Formula	Space group	Case	Theory	Remark	μ_Ag in the PAW sphere at defect charge state q = -2 [μ_B]
ordered Hf0.5Zr0.5O2	P21	Ag-on-Hf substitution, alloy with an ordered atomic arrangement	r2SCAN	the spin is unsure	0.47